Calculated properties

| Crystal | Case | Method | Remark | Thermochemical threshold E$_{th}$(0 K) [eV] |
|---|---|---|---|---|
| dissociative electron capture by gaseous C$_{2}$H$_{5}$I to give CH$_{2}$ICH$_{2}$ + H⁻ | parent molecule: iodoethane | B2GP-PLYP-D3(BJ)//ωB97X-D3(BJ) | not checked against measurements | 3.49 |
| gas-phase ion-pair formation e⁻ + SiF3(NEt2) → SiF2(NEt2)⁺ + F⁻ + e⁻ | - | B2GP-PLYP-D3(BJ)//ωB97X-D3(BJ) | not checked against measurements | 10.45 |
| gas-phase dissociative electron attachment e⁻ + GaMe2F → GaMe2 + F⁻ | - | ωB97M-V//ωB97X-D3(BJ) | not checked against measurements | 2.48 |
| the gas-phase dissociative ionization e⁻ + AlH(SH) → Al(SH)⁺ + H + 2 e⁻ | - | B2GP-PLYP-D3(BJ)//ωB97X-D3(BJ) | not checked against measurements | 10.20 |